{"compound": "orthorhombic Cu2GeS3", "space_group": "Imm2", "system": "under 5 GPa", "method": "LDA", "density of states within about 0.2 eV of the Fermi energy [states/eV per atom]": 0.068}
{"compound": "orthorhombic VNb2MoSi4", "space_group": "Pmmm", "system": "under 12 GPa", "method": "PBEsol", "density of states within about 0.2 eV of the Fermi energy [states/eV per atom]": 0.604}